{"compound": "gaseous HfCl(NH2)3", "system": "name: triamidochlorohafnium", "method": "ωB97M-V//ωB97X-D3(BJ)", "remark": "the ion is at best metastable", "Hf(5d) character of the attached electron's orbital at the anion's equilibrium geometry [%]": 45, "Hf(6s) character of the attached electron's orbital at the anion's equilibrium geometry [%]": 32, "N(2p) character of the attached electron's orbital at the anion's equilibrium geometry [%]": 6, "share of the attached electron's orbital in the relaxed anion not accounted for by the isolated atoms' occupied shells [%]": 13, "rms radius of the added electron's orbital at the anion equilibrium geometry [Å]": 2.1}
{"compound": "gaseous HfCp(OMe)2", "system": "name: (cyclopentadienyl)dimethoxohafnium", "method": "ωB97M-V//ωB97X-D3(BJ)", "remark": "more diffuse functions might bind the anion more; the ion is at best metastable", "Hf(5d) character of the attached electron's orbital at the anion's equilibrium geometry [%]": 50, "Hf(6s) character of the attached electron's orbital at the anion's equilibrium geometry [%]": 32, "C(2p) character of the attached electron's orbital at the anion's equilibrium geometry [%]": 9, "share of the attached electron's orbital in the relaxed anion not accounted for by the isolated atoms' occupied shells [%]": 8, "rms radius of the added electron's orbital at the anion equilibrium geometry [Å]": 2.5}
{"compound": "gaseous HfCl3(NMe2)", "system": "name: trichloro(dimethylamido)hafnium", "method": "ωB97M-V//ωB97X-D3(BJ)", "Hf(5d) character of the attached electron's orbital at the anion's equilibrium geometry [%]": 63, "Hf(6s) character of the attached electron's orbital at the anion's equilibrium geometry [%]": 19, "Cl(3p) character of the attached electron's orbital at the anion's equilibrium geometry [%]": 8, "share of the attached electron's orbital in the relaxed anion not accounted for by the isolated atoms' occupied shells [%]": 8, "rms radius of the added electron's orbital at the anion equilibrium geometry [Å]": 1.8}
{"compound": "gaseous Hf(CH2tBu)Cl3", "system": "name: trichloro(neopentyl)hafnium", "method": "ωB97M-V//ωB97X-D3(BJ)", "Hf(5d) character of the attached electron's orbital at the anion's equilibrium geometry [%]": 64, "Hf(6s) character of the attached electron's orbital at the anion's equilibrium geometry [%]": 18, "Cl(3p) character of the attached electron's orbital at the anion's equilibrium geometry [%]": 7, "share of the attached electron's orbital in the relaxed anion not accounted for by the isolated atoms' occupied shells [%]": 8, "rms radius of the added electron's orbital at the anion equilibrium geometry [Å]": 1.8}
{"compound": "gaseous HfCpMe3", "system": "name: (cyclopentadienyl)trimethylhafnium", "method": "ωB97M-V//ωB97X-D3(BJ)", "remark": "the ion is at best metastable", "Hf(5d) character of the attached electron's orbital at the anion's equilibrium geometry [%]": 64, "C(2p) character of the attached electron's orbital at the anion's equilibrium geometry [%]": 19, "H(1s) character of the attached electron's orbital at the anion's equilibrium geometry [%]": 6, "Hf(6s) character of the attached electron's orbital at the anion's equilibrium geometry [%]": 5, "share of the attached electron's orbital in the relaxed anion not accounted for by the isolated atoms' occupied shells [%]": 6, "rms radius of the added electron's orbital at the anion equilibrium geometry [Å]": 2.0}
{"compound": "gaseous HfF", "system": "name: hafnium monofluoride", "method": "ωB97M-V//ωB97X-D3(BJ)", "remark": "more diffuse functions might bind the anion more; the ion is at best metastable", "Hf(5d) character of the attached electron's orbital at the anion's equilibrium geometry [%]": 35, "share of the attached electron's orbital in the relaxed anion not accounted for by the isolated atoms' occupied shells [%]": 63, "rms radius of the added electron's orbital at the anion equilibrium geometry [Å]": 3.2}
{"compound": "gaseous HfEt(NMe2)3", "system": "name: tris(dimethylamido)(ethyl)hafnium", "method": "ωB97M-V//ωB97X-D3(BJ)", "remark": "the ion is at best metastable", "Hf(5d) character of the attached electron's orbital at the anion's equilibrium geometry [%]": 48, "Hf(6s) character of the attached electron's orbital at the anion's equilibrium geometry [%]": 20, "C(2p) character of the attached electron's orbital at the anion's equilibrium geometry [%]": 4, "share of the attached electron's orbital in the relaxed anion not accounted for by the isolated atoms' occupied shells [%]": 17, "rms radius of the added electron's orbital at the anion equilibrium geometry [Å]": 2.5}
{"compound": "gaseous HfEtCl2", "system": "name: dichloro(ethyl)hafnium", "method": "ωB97M-V//ωB97X-D3(BJ)", "Hf(5d) character of the attached electron's orbital at the anion's equilibrium geometry [%]": 52, "Hf(6s) character of the attached electron's orbital at the anion's equilibrium geometry [%]": 39, "share of the attached electron's orbital in the relaxed anion not accounted for by the isolated atoms' occupied shells [%]": 6, "rms radius of the added electron's orbital at the anion equilibrium geometry [Å]": 2.1}